Simulation summary

Calculations on Rh2Co3Ni (C2/m) with hybrid DFT (HSE06) yield a density of states within about 0.2 eV of the Fermi level of 0.318 states/eV per atom, a spin polarisation near the Fermi level of -19.85 % and a largest spin moment on one atom of 2.308 μB.
Calculations on TiHg (P4/mmm) with optB86b-vdW yield a density of states within about 0.4 eV of the Fermi level of 1.139 states/eV per atom, a spin polarisation near the Fermi level of -9.07 % and a largest spin moment on one atom of 0.434 μB.